Computed values

[DFT (r2SCAN)] low-density amorphous structure of InGaZnO4 at 4.75 grams per cubic centimetre, Zn atom (bonded to 5 O; 2.93 Å from the defect) at interstitial H (charge -1; as a hydroxyl; nearest metals Zn at 2.4 Å, In at 2.5 Å, Zn at 2.5 Å, Zn at 2.9 Å and Ga at 3.1 Å) (remark: not checked against measurements; a learned potential made the glass; metals trap two of the electrons, and in HSE06 such forms are almost never as stable as charge +1; without the cell's charged background, about 0.2 eV higher per unit of positive charge; with the core hole its sign may differ): initial-state ΔBE(Zn 1s) vs. the Zn mean in the defect-free film = -0.36 eV, defect-induced initial-state shift in the Zn 1s binding energy of the same atom = -0.08 eV
[DFT (r2SCAN)] amorphous indium zinc oxide with an atomic In:Zn ratio of 1:5, Zn atom (bonded to 4 O; to 5 O without the defect; 2.05 Å from the defect) at an O vacancy (charge +2; the missing O was bonded to 4 Zn; nearest metals Zn at 2.1 Å, Zn at 2.5 Å, Zn at 2.6 Å, Zn at 2.7 Å and Zn at 3.7 Å) (remark: not checked against measurements; a learned potential made the glass; includes a lasting rearrangement of the glass; without the cell's charged background, about 0.2 eV higher per unit of positive charge; with the core hole its sign may differ): initial-state ΔBE(Zn 1s) vs. the Zn mean in the defect-free film = 0.54 eV, defect-induced initial-state shift in the Zn 1s binding energy of the same atom = 0.39 eV
[DFT (r2SCAN)] a-InGaZnO (In:Ga:Zn = 2:1:2), Zn atom (with a share of the trapped electrons; neighbours O at 1.95, 2.00 and 2.09 Å; nearest metal Zn at 2.50 Å; 1.59 Å from the defect) at an O vacancy (charge 0; the missing O was bonded to 1 In, 1 Ga and 2 Zn; nearest metals Zn at 1.6 Å, Ga at 1.8 Å, Zn at 1.8 Å, In at 2.9 Å and Zn at 3.4 Å) (remark: not checked against measurements; a learned potential made the glass; with the core hole its sign may differ): initial-state ΔBE(Zn 1s) vs. the Zn mean in the defect-free film = 0.59 eV, defect-induced initial-state shift in the Zn 1s binding energy of the same atom = 0.56 eV
[DFT (r2SCAN)] a-InGaZnO (In:Ga:Zn = 1:1:4), Zn atom (bonded to 4 O and 1 H; to 4 O without the defect; 1.89 Å from the defect) at an O vacancy holding two H (charge +2; as one H on metal and a hydroxyl; the missing O was bonded to 2 Ga and 1 Zn; nearest metals Ga at 1.8 Å, Zn at 1.9 Å, Ga at 2.0 Å, Ga at 3.2 Å and Ga at 3.4 Å) (remark: not checked against measurements; a learned potential made the glass; without the cell's charged background, about 0.2 eV higher per unit of positive charge; with the core hole its sign may differ): initial-state ΔBE(Zn 1s) vs. the Zn mean in the defect-free film = 0.89 eV, defect-induced initial-state shift in the Zn 1s binding energy of the same atom = 0.82 eV
[DFT (r2SCAN)] amorphous indium zinc oxide with an atomic In:Zn ratio of 1:1, Zn atom (bonded to 4 O; 3.96 Å from the defect) at an O vacancy (charge 0; the missing O was bonded to 2 In and 1 Zn; nearest metals In at 1.7 Å, Zn at 2.0 Å, In at 2.2 Å, In at 3.1 Å and Zn at 3.8 Å) (remark: not checked against measurements; a learned potential made the glass; with the core hole its sign may differ): initial-state ΔBE(Zn 1s) vs. the Zn mean in the defect-free film = -0.28 eV, defect-induced initial-state shift in the Zn 1s binding energy of the same atom = -0.03 eV
[DFT (r2SCAN)] amorphous gallium zinc oxide with an atomic Ga:Zn ratio of 1:5, Zn atom (bonded to 3 O; 3.83 Å from the defect) at an O vacancy (charge 0; the missing O was bonded to 4 Zn; nearest metals Zn at 1.6 Å, Zn at 1.7 Å, Zn at 1.7 Å, Zn at 1.9 Å and Zn at 3.7 Å) (remark: not checked against measurements; a learned potential made the glass; with the core hole its sign may differ): initial-state ΔBE(Zn 1s) vs. the Zn mean in the defect-free film = 0.64 eV, defect-induced initial-state shift in the Zn 1s binding energy of the same atom = -0.02 eV
[DFT (r2SCAN)] amorphous indium zinc oxide with an atomic In:Zn ratio of 1:2, Zn atom (bonded to 4 O; to 5 O without the defect; 2.10 Å from the defect) at an O vacancy (charge 0; the missing O was bonded to 2 In and 2 Zn; nearest metals In at 2.0 Å, Zn at 2.0 Å, Zn at 2.1 Å, In at 2.4 Å and Zn at 3.4 Å) (remark: not checked against measurements; a learned potential made the glass; it may ionize in a larger cell; with the core hole its sign may differ): initial-state ΔBE(Zn 1s) vs. the Zn mean in the defect-free film = 0.08 eV, defect-induced initial-state shift in the Zn 1s binding energy of the same atom = 0.79 eV
[DFT (r2SCAN)] amorphous In-Ga-Zn oxide (In:Ga:Zn = 10:1:1), Zn atom (bonded to 4 O; 3.24 Å from the defect) at interstitial H (charge -1; as a hydroxyl; nearest metals In at 2.6 Å, Ga at 2.7 Å, In at 2.7 Å, In at 3.1 Å and Zn at 3.2 Å) (remark: not checked against measurements; a learned potential made the glass; metals trap two of the electrons, and in HSE06 such forms are almost never as stable as charge +1; includes a lasting rearrangement of the glass; without the cell's charged background, about 0.2 eV higher per unit of positive charge; with the core hole its sign may differ): initial-state ΔBE(Zn 1s) vs. the Zn mean in the defect-free film = 0.11 eV, defect-induced initial-state shift in the Zn 1s binding energy of the same atom = 0.11 eV
[DFT (r2SCAN)] a-InGaZnO (In:Ga:Zn = 1:1:2), Zn atom (bonded to 5 O; 3.33 Å from the defect) at interstitial H (charge +1; as a hydroxyl; nearest metals In at 2.5 Å, In at 2.6 Å, Zn at 2.7 Å, In at 2.8 Å and Zn at 2.8 Å) (remark: not checked against measurements; a learned potential made the glass; without the cell's charged background, about 0.2 eV higher per unit of positive charge; with the core hole its sign may differ): initial-state ΔBE(Zn 1s) vs. the Zn mean in the defect-free film = -0.12 eV, defect-induced initial-state shift in the Zn 1s binding energy of the same atom = 0.06 eV
[DFT (r2SCAN)] a-InGaZnO (In:Ga:Zn = 5:1:6), Zn atom (bonded to 4 O; 2.52 Å from the defect) at an O vacancy (charge +2; the missing O was bonded to 2 In and 2 Zn; nearest metals Zn at 2.3 Å, In at 2.4 Å, Zn at 2.5 Å, In at 2.6 Å and Zn at 3.0 Å) (remark: not checked against measurements; a learned potential made the glass; without the cell's charged background, about 0.2 eV higher per unit of positive charge; with the core hole its sign may differ): initial-state ΔBE(Zn 1s) vs. the Zn mean in the defect-free film = 0.42 eV, defect-induced initial-state shift in the Zn 1s binding energy of the same atom = 0.43 eV
[DFT (r2SCAN)] amorphous In-Ga-Zn oxide (In:Ga:Zn = 5:1:3), Zn atom (neighbours O at 1.91, 1.98, 1.98 and 1.99 Å; nearest metal In at 2.86 Å), defect-free, quenched sample 1 (remark: not checked against measurements; a learned potential made the glass): initial-state ΔBE(Zn 1s) vs. the Zn mean in the defect-free film = -0.33 eV
[DFT (r2SCAN)] amorphous indium zinc oxide with an atomic In:Zn ratio of 1:3, Zn atom (neighbours O at 1.79, 1.92 and 1.98 Å; nearest metal Zn at 2.58 Å; 2.53 Å from the defect) at an O vacancy (charge +2; the missing O was bonded to 4 Zn; nearest metals Zn at 2.4 Å, Zn at 2.5 Å, Zn at 2.5 Å, Zn at 2.6 Å and Zn at 2.8 Å) (remark: not checked against measurements; a learned potential made the glass; without the cell's charged background, about 0.2 eV higher per unit of positive charge; with the core hole its sign may differ): initial-state ΔBE(Zn 1s) vs. the Zn mean in the defect-free film = 0.79 eV, defect-induced initial-state shift in the Zn 1s binding energy of the same atom = 1.16 eV
[DFT (r2SCAN)] amorphous In-Ga-Zn oxide (In:Ga:Zn = 2:1:3), Zn atom (bonded to 5 O; 3.71 Å from the defect) at an O vacancy (charge 0; the missing O was bonded to 2 In and 2 Zn; nearest metals Zn at 1.6 Å, In at 1.7 Å, In at 2.4 Å, Zn at 2.4 Å and Zn at 3.7 Å) (remark: not checked against measurements; a learned potential made the glass; with the core hole its sign may differ): initial-state ΔBE(Zn 1s) vs. the Zn mean in the defect-free film = -0.20 eV, defect-induced initial-state shift in the Zn 1s binding energy of the same atom = -0.05 eV
[DFT (r2SCAN)] a-InGaZnO (In:Ga:Zn = 1:3:6), Zn atom (bonded to 5 O; 3.41 Å from the defect) at an O vacancy (charge 0; the missing O was bonded to 1 Ga and 3 Zn; nearest metals Ga at 1.6 Å, Zn at 1.6 Å, Zn at 1.9 Å, Zn at 2.5 Å and Zn at 3.3 Å) (remark: not checked against measurements; a learned potential made the glass; with the core hole its sign may differ): initial-state ΔBE(Zn 1s) vs. the Zn mean in the defect-free film = -0.09 eV, defect-induced initial-state shift in the Zn 1s binding energy of the same atom = -0.01 eV
[DFT (r2SCAN)] a-InGaZnO (In:Ga:Zn = 4:2:3), Zn atom (neighbours O at 1.96, 1.96 and 1.98 Å; H at 1.65 Å; nearest metal Ga at 3.03 Å; 1.65 Å from the defect) at an O vacancy holding one H (charge -1; as H on metal; the missing O was bonded to 1 In, 1 Ga and 1 Zn; nearest metals Ga at 1.4 Å, In at 1.8 Å, Zn at 2.2 Å, In at 3.2 Å and Zn at 3.3 Å) (remark: not checked against measurements; a learned potential made the glass; it may ionize in a larger cell; metals trap two of the electrons, and in HSE06 such forms are almost never as stable as charge +1; without the cell's charged background, about 0.2 eV higher per unit of positive charge; with the core hole its sign may differ): initial-state ΔBE(Zn 1s) vs. the Zn mean in the defect-free film = 0.14 eV, defect-induced initial-state shift in the Zn 1s binding energy of the same atom = 0.53 eV
[DFT (r2SCAN)] amorphous In-Ga-Zn oxide (In:Ga:Zn = 3:1:2), Zn atom (bonded to 4 O; 3.67 Å from the defect) at an O vacancy holding two H (charge +2; as one H on metal and a hydroxyl; the missing O was bonded to 1 In, 1 Ga and 2 Zn; nearest metals Zn at 1.7 Å, Ga at 2.0 Å, Zn at 2.1 Å, In at 3.0 Å and Ga at 3.4 Å) (remark: not checked against measurements; a learned potential made the glass; includes a lasting rearrangement of the glass; without the cell's charged background, about 0.2 eV higher per unit of positive charge; with the core hole its sign may differ): initial-state ΔBE(Zn 1s) vs. the Zn mean in the defect-free film = -0.49 eV, defect-induced initial-state shift in the Zn 1s binding energy of the same atom = -0.41 eV